K2S (Fm-3m), +3% uniaxial strain along [111]
functional: GGA-PBEsol
unit-cell parameter a: 7.375 Å
crystal density: 1.827 g/cm3
average nearest-neighbor distance: 3.174 Å
shortest S–neighbor distance in the first coordination shell: 3.174 Å
longest S–neighbour distance in the first coordination sphere: 3.253 Å
average strain perpendicular to the loading direction: -0.882 %
expt.: unstrained K2S (Fm-3m): density = 1805 kg/m³ (287 K); unstrained K2S (anti-fluorite, Fm-3m): a = 7.406 Å (298 K)